Computed values

Q: What does PBEsol give for hexagonal Ta5Si3 (P63/mcm)?
A: The electronic density of states near the Fermi level (within about 0.4 eV) is 0.620 states/eV per atom.

Task: estimate the PBE result for fluorite-type Al2Cu (Fm-3m).
Answer: electronic density of states near the Fermi level (within about 0.4 eV) 0.288 states/eV per atom

Q: What does SCAN give for B2 cobalt monoaluminide (Pm-3m) (remark: doubtful)?
A: The electronic density of states near the Fermi level (within about 0.4 eV) is 0.364 states/eV per atom.

Q: What does rev-vdW-DF2 give for Fe6SSe5 (Pm)?
A: The electronic density of states near the Fermi level (within about 0.4 eV) is 0.758 states/eV per atom.

Q: What does PBEsol give for a neutral vanadium-on-Ir antisite defect in A15 V3Ir (32-atom cell)?
A: The electronic density of states near the Fermi level (within about 0.4 eV) is 0.806 states/eV per atom.

Task: estimate the PBEsol result for a P-on-Si substitution in SnGeSi (P-3m1) (25% P) (remark: doubtful).
Answer: electronic density of states near the Fermi level (within about 0.4 eV) 0.152 states/eV per atom

Q: What does r²SCAN+SOC give for Sn3PbGe2Si2 (Fmm2)?
A: The electronic density of states near the Fermi level (within about 0.4 eV) is 0.102 states/eV per atom.

Q: What does optB88-vdW give for a neutral Y-on-In antisite in Y3InP4 (Pm-3m) (32-atom cell)?
A: The electronic density of states near the Fermi level (within about 0.4 eV) is 0.169 states/eV per atom.

Task: estimate the r2SCAN result for MoReS2Te2 (Imm2).
Answer: electronic density of states near the Fermi level (within about 0.4 eV) 0.381 states/eV per atom

Q: What does r2SCAN give for a neutral Si monovacancy (next to 4 Si) in Si3C (P-4m2) (32-atom cell)?
A: The electronic density of states near the Fermi level (within about 0.4 eV) is 0.075 states/eV per atom.

Task: estimate the LAK result for Sn2Si2CGe3 (Pm).
Answer: electronic density of states near the Fermi level (within about 0.4 eV) 0.032 states/eV per atom

Task: estimate the LDA result for IrPd2NiGe2 (P21/m).
Answer: electronic density of states near the Fermi level (within about 0.4 eV) 0.398 states/eV per atom